## F adatom on Ru(0001) already carrying 5.9 N atoms/nm², surface cell area 1.02 nm²
rev-vdW-DF2 results
shortest bond from adsorbate F to surface Ru: 1.93 Å